Simulation summary

formula & symmetry & system & functional & remark & ε(0) & measured \\
\hline
tetragonal AlAsIn$_{2}$P$_{2}$ & I-4m2 & - & DFT-PBEsol & doubtful & 14.1 & - \\
hexagonal Ca$_{2}$IN & P6$_{3}$/mmc & +1% biaxial strain in the (10-10) plane & r2SCAN+D3(BJ)-ATM & - & 13.6 & - \\
tetragonal Be1 Hg1 Te4 Zn2 & I$\bar{4}$ & - & DFT-PBEsol & doubtful & 13.1 & - \\
ScIn3Se6 & R3 & on the lattice of ScIn3S6 & DFT-r2SCAN & - & 18.0 & - \\
tetragonal CdN$_{2}$Si & I-42d & +2.4% biaxial strain in the (001) plane & SOGGA & - & 12.1 & - \\
Mg2SiGeP4 & I-4 & - & DFT-PBEsol & doubtful & 11.8 & - \\
MgCdTeS & Cm & - & DFT-r2SCAN & - & 8.6 & - \\
monoclinic LiN$_{9}$Na$_{2}$ & C2/m & - & DFT-r2SCAN & - & 7.5 & - \\
monoclinic Hg$_{2}$MgO$_{6}$Zn$_{3}$ & Pm & - & DFT-PBEsol & doubtful & 17.6 & - \\
rhombohedral bismuth(III) sulfide & R-3c & - & r2SCAN+D4 & - & 86.5 & Bi2S3 (Pnma): static permittivity = 100 (single crystal) \\
fergusonite lanthanum niobate & - & -2% biaxial strain in the (010) plane & DFT-r2SCAN & - & 27.0 & unstrained LaNbO4 (C2/c): static permittivity = 19.3 (ceramic, at microwave frequency) \\
hexagonal BaHMgP & P6$_{3}$mc & -3% biaxial strain in the (0001) plane, other dimensions held & DFT-r2SCAN & - & 11.5 & - \\
Au2AsPO8 & C2 & - & r2SCAN+D3(BJ)-ATM & - & 6.0 & - \\
orthorhombic Bi$_{2}$OS$_{2}$ & Ibam & +4.5% shear strain between [100] and [001] & DFT-PBEsol & - & 169.1 & - \\
orthorhombic MgO$_{5}$TiZr & Cmc2$_{1}$ & at 2 GPa & DFT-PBEsol & - & 20.3 & - \\
orthorhombic ordered In$_{0.4}$Al$_{0.6}$P & Imm2 & - & DFT-PBEsol & - & 11.8 & - \\
rhombohedral zinc metasilicate & R32 & - & DFT-PBEsol & - & 17.8 & - \\
trigonal Ag$_{3}$CsSe$_{2}$ & P-3m1 & - & DFT-PBEsol & - & 7.3 & - \\
monoclinic ordered Sc$_{0.375}$In$_{0.375}$Al$_{0.25}$N & P2/m & - & DFT-PBEsol & - & 48.9 & - \\
rhombohedral aluminium carbide & - & +1.8% shear strain between [0001] and [11-20] & DFT-r2SCAN & - & 16.0 & - \\
monoclinic AgCaLaSe$_{3}$ & P2$_{1}$/m & - & DFT-PBEsol & doubtful & 16.2 & - \\
orthorhombic BaCuLuSe$_{3}$ & Cmcm & - & DFT-PBEsol & doubtful & 16.2 & - \\
monoclinic AuCuK$_{2}$S$_{2}$ & C2/m & - & DFT-PBEsol & - & 10.9 & - \\
tetragonal Cl$_{4}$CuLi$_{3}$ & I-42m & - & DFT-r2SCAN & - & 4.8 & - \\
monoclinic ordered RbLiCdSe$_{1.5}$S$_{0.5}$ & C2 & - & DFT-PBEsol & - & 11.3 & - \\
RbScC2S5O & P1 & - & DFT-r2SCAN & - & 10.1 & - \\
monoclinic ordered Al$_{1.5}$In$_{0.5}$S$_{3}$ & Cm & +3% biaxial strain in the (001) plane, other dimensions held & DFT-r2SCAN & - & 6.5 & - \\
Rb2OsO2F4 & C2/m & - & DFT-PBEsol & doubtful & 8.6 & - \\
NaYBi2O6 & R3 & - & DFT-r2SCAN & doubtful & 22.0 & - \\
triclinic Al$_{2}$BeSeTe$_{3}$ & P1 & +3% uniaxial strain along [100], other dimensions held & DFT-PBEsol & - & 10.1 & - \\
rhombohedral In$_{2}$N$_{5}$Sc$_{2}$Y & R-3m & - & DFT-PBEsol & - & 45.3 & - \\
rhombohedral Ag$_{3}$C$_{6}$LiNa$_{2}$ & R32 & - & DFT-r2SCAN & - & 5.0 & - \\